DFT results

With r2SCAN+rVV10, we obtain for C₂₆H₂₈CdN₄O₈ (space group P-1) a C11 of 23.3 GPa, a C12 of 13.6 GPa, a C13 of 13.7 GPa, a C22 of 35.1 GPa, a C23 of 14.4 GPa and a C33 of 62.7 GPa.
Calculations on the Zr-Ni compound Zr₃Ni₂ (space group P4/mbm) with r2SCAN yield an Im ε_inter at ħω = 3 eV of 14 and an Im ε_inter at ħω = 5 eV of 8.0.
With r2SCAN, we obtain for the terbium rhenium oxide Tb₃ReO₇ (space group Amm2) (remark: With all its spins parallel, the crystal lies 131 meV per spin above this order in r2SCAN, which is far more than in the model. So its spins don't follow the model, and none of these values can be relied on) a Curie-Weiss temperature Θ_CW (4f moments not included) of -216 K.
With HSE06, we obtain for the Ca-Al-Sn compound Ca₃Al₂Sn₃ (space group Pnma) a theoretical energy band gap of 0.00 eV.
Calculations on BiSbO₃ (space group C2/c) with r2SCAN yield a mean atomic volume of 17.2 A^3/atom.
Calculations on the Fe-Co-Al compound FeCo₃Al₂ (space group P4/mmm) with r2SCAN yield a saturation magnetization of 0.89 T and a spin polarization ratio at the Fermi level of 40 %.
With r2SCAN, we obtain for the Ba-Au-Al compound BaAu₂Al₂ (space group I4/mmm) a L* value of 82, a CIELAB a* of 1, a b* of -1 and a CIELAB chroma C* of 1.
With r2SCAN, we obtain for Sc2ZrAl5 (space group I4/mmm) a Sc-site V_zz of -0.68 ×10²¹ V/m², an EFG asymmetry (Sc) of 0.00, a magnitude of the Sc quadrupole coupling constant of 3.63 MHz, a maximum scandium nuclear quadrupole resonance (NQR) frequency of 0.777 MHz, a Zr-site V_zz of -3.16 ×10²¹ V/m² and an EFG asymmetry (Zr) of 0.00.